DFT results

r²SCAN with HSE06 band edges run on As₂CaO₆ (No. 162), point defect Cl_O, growth conditions giving the lowest defect formation energy finished: formation energy (charge +1, Fermi level at VBM) = -0.81 eV
r²SCAN with HSE06 band edges run on BaLa₂O₅Pt (No. 127), point defect Ba_La, growth conditions giving the lowest defect formation energy (remark: further charges may be stable) finished: formation energy (charge 0, Fermi level at VBM) = 0.60 eV, formation energy (charge -1, Fermi level at VBM) = 1.19 eV
r²SCAN with HSE06 band edges run on Bi₂O₂Se₃Sr₂ (No. 12), point defect O_Se, most favourable growth environment for this defect, position 4i, (x, y, z) = (0.37, 0, 0.29) (remark: further charges may be stable) finished: formation energy (charge 0, Fermi level at VBM) = 0.69 eV
r²SCAN with HSE06 band edges run on alpha-MgO₄S, point defect Cu_Mg, growth conditions giving the lowest defect formation energy finished: formation energy (charge +1, Fermi level at VBM) = -0.74 eV, formation energy (charge 0, Fermi level at VBM) = 0.30 eV
r²SCAN with HSE06 band edges run on Nb₉O₂₅P (No. 82), point defect Nbᵢ, growth conditions giving the lowest defect formation energy (remark: further charges may be stable; By its imaginary polar vibration the perfect crystal would distort at 0 K, and these numbers are for the undistorted form) finished: formation energy (charge +5, Fermi level at VBM) = -14.50 eV, formation energy (charge +4, Fermi level at VBM) = -11.45 eV, formation energy (charge +3, Fermi level at VBM) = -7.92 eV
r²SCAN+rVV10 with HSE06 band edges run on CdInPS (R3m), Mn on In's site, in the growth that favours it most (remark: further charges may be stable) finished: formation energy (charge +1, Fermi level at VBM) = 1.33 eV, formation energy (charge 0, Fermi level at VBM) = 1.23 eV
r²SCAN with HSE06 band edges run on GeHf₃O₈ (No. 215), point defect Nb_Hf, growth conditions giving the lowest defect formation energy finished: formation energy (charge +1, Fermi level at VBM) = -3.00 eV, formation energy (charge 0, Fermi level at VBM) = 0.43 eV, formation energy (charge -1, Fermi level at VBM) = 5.58 eV
r²SCAN with HSE06 band edges run on Ba₂N₃V (No. 64), vanadium self-interstitial, growth conditions giving the lowest defect formation energy (remark: further charges may be stable) finished: formation energy (charge +5, Fermi level at VBM) = -3.27 eV, formation energy (charge +4, Fermi level at VBM) = -2.19 eV, formation energy (charge +3, Fermi level at VBM) = -1.40 eV, formation energy (charge +2, Fermi level at VBM) = -0.09 eV
r²SCAN with HSE06 band edges run on F₆Rb₂Th (No. 189), point defect Rbᵢ, growth conditions giving the lowest defect formation energy (remark: further charges may be stable) finished: formation energy (charge 0, Fermi level at VBM) = 1.74 eV
r²SCAN with HSE06 band edges run on tetragonal SrHfO3 (I4/mcm), Hf on Sr's site, in the growth that favours it most (remark: The perfect crystal gains by a distortion that a defect or a carrier set off in another calculation, so it is probably unstable at 0 K, and these numbers are for the undistorted form) finished: formation energy (charge +1, Fermi level at VBM) = -1.84 eV
r²SCAN with HSE06 band edges run on AsO₅Sb (No. 19), point defect W_Sb, growth conditions giving the lowest defect formation energy (remark: further charges may be stable) finished: formation energy (charge +1, Fermi level at VBM) = -2.58 eV, formation energy (charge 0, Fermi level at VBM) = 0.48 eV
r²SCAN+rVV10 with HSE06 band edges run on Ba₂OSe (No. 31), point defect N_Se, growth conditions giving the lowest defect formation energy finished: formation energy (charge 0, Fermi level at VBM) = 1.24 eV